formula; case; functional; remark; quadrupole coupling C_Q of ¹⁷O [MHz]
low-density non-crystalline InGaZnO₄ (mass density 5.24 g/cm³); "O atom (bonded to 2 In and 1 Ga; 3.42 Å from the defect) at an O vacancy holding one H (charge -1; as H on metal; the missing O was bonded to 1 In and 2 Zn; nearest metals In at 1.7 Å, Zn at 1.8 Å, Zn at 1.9 Å, Zn at 2.5 Å and Zn at 3.2 Å)"; LAK on r2SCAN geometries; "such values missed their lab check; a learned potential made the glass; metals trap two of the electrons, and in HSE06 such forms are almost never as stable as charge +1"; 5.21
glassy In₂O₃; "O atom (bonded to 4 In; 3.39 Å from the defect) at interstitial H (charge -1; as H on metal; nearest metals In at 1.8 Å, In at 2.0 Å, In at 2.5 Å, In at 3.3 Å and In at 3.7 Å)"; LAK on r2SCAN geometries; "such values missed their lab check; a learned potential made the glass; usually not the lowest form at this charge"; 3.39
amorphous oxide with a metal composition of In:Ga:Zn = 1:3:6; "O atom (bonded to 1 In, 1 Ga and 2 Zn; 3.00 Å from the defect) at an O vacancy holding two H (charge 0; as two H on metals; the missing O was bonded to 1 In, 1 Ga and 2 Zn; nearest metals Ga at 1.8 Å, Zn at 1.8 Å, Zn at 2.5 Å, In at 2.9 Å and Zn at 3.5 Å)"; HSE06 on r2SCAN geometries; "such values missed their lab check; a learned potential made the glass; includes a lasting rearrangement of the glass"; 2.61
amorphous oxide with a metal composition of In:Ga:Zn = 2:1:2; O atom (bonded to 1 In and 3 Zn at 1.95 to 2.22 Å), defect-free quenched configuration #3; LAK on r2SCAN geometries; "such values missed their lab check; a learned potential made the glass"; -3.47